DFT results

Within HSE06, the La₆TiGe₂S₁₄(101̄0) surface (P3, no. 143) (S termination above S and La, from the bulk band edges) is found to have an EA of 3.41 eV.

A (101̄1)-oriented surface of black dioptase (CuSiO₃) (Cu termination above 2 O, from the bulk band edges) was studied in r²SCAN, where its EA equals 4.77 eV.

Within r²SCAN+rVV10, ZrI3 (P63/mcm) is found to have a DOS at E_F with SOC of 0.36 per eV per atom.

Within r²SCAN, the C(O)–Mg(Ga) complex in β-Ga₂O₃ (C2/m, no. 12) (remark: the host may rearrange around C_O–Mg_Ga(+3)) is found to have a metastable (+4/+3) transition level above the valence band of 0.97 eV.

Within r²SCAN+rVV10, the Ba₂Bi₂O₂Se₃(201̄) surface (C2/m, no. 12) (Se termination above Bi, from the bulk band edges) is found to have an EA of 3.39 eV.

the Ca₅Si₄(010) surface (C2/m, no. 12) (Ca₅Si₄ termination above Ca₅Si₄) was studied in r²SCAN, where its E_vac − E_F equals 3.42 eV.

An Al(Mg) center in MgCdTe₂ (Pmc2₁, no. 26) was studied in r²SCAN+rVV10 with HSE06 band edges (remark: further charges may be stable), where its (+1/-1) transition level above the valence band equals 2.33 eV and its (+1/-1) transition level below the conduction band equals 0.09 eV.

Within RPA+ on HSE06's orbitals, migration of the chlorine interstitial in hexagonal BN (q = -1) (remark: this method missed its lab check) is found to have a migration barrier in the (0 0 1) plane of 0.25 eV.

Within r²SCAN, the gamma-GdH₃(0001) surface (3 H termination above H) is found to have an atom-projected moment m of the Gd atoms closest to the surface of 6.83 μ_B.

Se vacancy in wurtzite CdSe (P63mc) was studied in HSE06 (remark: further charges may be stable), where its (+2/0) transition level above the valence band equals 1.10 eV and its (+2/0) transition level below the conduction band equals 0.48 eV.

Within r²SCAN with HSE06 band edges, a N(O) center in Ba₄Ti₃O₁₀ (Fmm2, no. 42) (8d site (0.24, 0, 0.27), growth conditions most favorable to the defect) is found to have a midgap formation energy of 1.93 eV.

A F(O) center in LiHo₃Ge₂O₈F₂ (C2/c, no. 15) (Wyckoff site 8f, x = 0.23, y = 0.41, z = 0.67, optimal growth conditions for forming this defect) was studied in r²SCAN with HSE06 band edges, where its E_form at the VBM (q = +1) equals -2.47 eV, its E_form at the VBM (q = 0) equals 2.12 eV and its E_form at the VBM (q = -1) equals 6.19 eV.

A N(O) center in Lu₃B₅O₁₂ (Pmna, no. 53) (4g position, fractional coordinates 0.25, 0.66, 0.25, growth environment where the defect forms most readily) was studied in r²SCAN with HSE06 band edges (remark: further charges may be stable), where its E_form at the VBM (q = 0) equals 2.89 eV and its E_form at the VBM (q = -1) equals 4.93 eV.

Within r²SCAN, the (112) surface of BaAg2Ge2 (I4/mmm) (ending in Ge over BaAg2) is found to have an E_vac − E_F of 3.65 eV.

Within r²SCAN, an isolated Mo solute atom in YMgCu₄ (F4̄3m, no. 216) (remark: it replaces Cu) is found to have a heat of solution ΔH_sol at the solubility limit of 1.40 eV, a ΔV on adding the solute of 6.4 Å³ per solute atom and a solute magnetic moment of 0.7 μ_B.

Within r²SCAN, a neutral B vacancy in Sr6BiAl(BO3)6 (R-3) (B-rich) is found to have an E_f (unrelaxed) of 10.66 eV and a net moment change of 1 μ_B.

Within r²SCAN, α-SrSiO3 (C2/c) is found to have a shortest Si–O bond length of 1.59 Å and a shortest Sr–O bond length of 2.45 Å.

Within r²SCAN, ZnVSF₅ (P1̄, no. 2) is found to have a calculated energy band gap of 0.00 eV.

A Sn(Bi) center in rhombohedral Bi₂Te₃ (R3̄m, no. 166) was studied in r²SCAN+rVV10 with HSE06 band edges (remark: further charges may be stable), where its (0/-1) acceptor level above the valence band equals 0.08 eV and its (0/-1) acceptor level below the conduction band equals 0.78 eV.

Within r²SCAN, a neutral Nb vacancy in GeNb3O6 (P63/mcm) (site 2a at 0 0 0.25, Nb-rich) (remark: Another defect let the crystal relax to a form that is 14 meV per atom lower, so the crystal is unstable at 0 K) is found to have an E_f of 1.62 eV.

Within r²SCAN with HSE06 band edges, a Ga(Ge) center in alpha-quartz GeO₂ (P3₁21, no. 152) (Δμ at the growth limit of lowest defect ΔH_f) is found to have an E_form at the VBM (q = +3) of -1.24 eV, an E_form at the VBM (q = +2) of 0.60 eV, an E_form at the VBM (q = 0) of 2.14 eV and an E_form at the VBM (q = -1) of 4.38 eV.

Within r²SCAN+rVV10, ZrNI (Pmmn, no. 59) is found to have a geometric thickness of one layer (without vdW radii) of 6.32 Å, a layer strain upon isolation from the bulk of 0.0 %, a centre-to-centre layer separation in the crystal of 9.47 Å and a shortest interatomic distance between layers of 4.21 Å.

Within r²SCAN, a v(Fe)⁰ center in YbFe₂Si₂ (I4/mmm, no. 139) (in the iron-rich limit) is found to have an E_f (unrelaxed) of 1.90 eV and a net moment change of -1.8 μ_B.

Be on Sn's site in Ag2BeSnS4 (I-4) was studied in HSE06 (remark: further charges may be stable), where its (0/-1) acceptor level above the valence band equals 0.47 eV, its (0/-1) acceptor level below the conduction band equals 1.61 eV, its (-1/-2) double acceptor level above the valence band equals 0.81 eV and its (-1/-2) double acceptor level below the conduction band equals 1.27 eV.

the Sr₂CaPd₄Sb₃(001) surface (P4̄m2, no. 115) (a half-occupied layer of Pd termination above Sr and, on the other side, a half-occupied layer of Pd termination above CaSb) was studied in r²SCAN, where its γ_avg equals 0.72 J m-2 and its isotropic part of the mean tensile surface stress equals 0.1 N/m.

Within r²SCAN, the EuCuTeF(100) surface (P4/nmm, no. 129) (EuCuTeF termination above EuCuTeF) is found to have an energy of the lowest unoccupied surface state below the CBM of 0.29 eV and a tensile surface stress τ averaged over in-plane directions of 0.1 N/m.

Within r²SCAN with HSE06 band edges, interstitial Li in vysotskite (PdS) (P42/m) is found to have a (+1/0) donor level above the valence band of 0.83 eV and a (+1/0) donor level below the conduction band of 0.02 eV.

The F(O)–v(In) complex in bixbyite In₂O₃ was studied in r²SCAN, where its E_rel (lowest found at r = 3.83 Å, q = -2, zero at the nearest pair) equals 0.82 eV, its E_rel (lowest found at r = 4.03 Å, q = -2, zero at the nearest pair) equals 0.91 eV, its E_rel (lowest found at r = 4.28 Å, q = -2, zero at the nearest pair) equals 0.89 eV, its E_rel (lowest found at r = 4.3 Å, q = -2, zero at the nearest pair) equals 0.92 eV, its E_rel (lowest found at r = 4.31 Å, q = -2, zero at the nearest pair) equals 0.76 eV and its E_rel (lowest found at r = 4.34 Å, q = -2, zero at the nearest pair) equals 0.80 eV.

Within r²SCAN with HSE06 band edges, a Sb(Ge) center in Ba₂MgGe₂O₇ (P4̄2₁m, no. 113) is found to have a full width at half maximum of the emission band at 300 K for hole capture at charge 0 of 0.78 eV.

Within HSE06, the CuSeO₄·5H₂O(011̄) surface (P1̄, no. 2) (H (out of SeH) termination above OH (out of O₂H), O (out of OH), H, H (out of OH), O (out of O₂H), OH, Se (out of SeH) and H, from the bulk band edges) is found to have an E_vac − E_VBM of 7.79 eV.

Within DD-RSH-CAM, a Gd(Ta) center in B-Ta₂O₅ (remark: further charges may be stable; 4f levels left out) is found to have a (0/-1) acceptor level above the valence band of 1.61 eV, a (0/-1) acceptor level below the conduction band of 4.10 eV, a (-1/-2) double acceptor level above the valence band of 2.14 eV and a (-1/-2) double acceptor level below the conduction band of 3.57 eV.

A Sn(Sb) center in Na₂AuSb (Cmcm, no. 63) was studied in r²SCAN+rVV10 with HSE06 band edges, where its zero-phonon energy for hole capture at a centre of charge -1 equals 0.42 eV, its E_rel (h⁺ capture at q = -1) equals 0.14 eV, its luminescence peak if a centre of charge -1 captures a hole radiatively equals 0.29 eV and its full width at half maximum of the emission band at 300 K for hole capture at charge -1 equals 0.20 eV.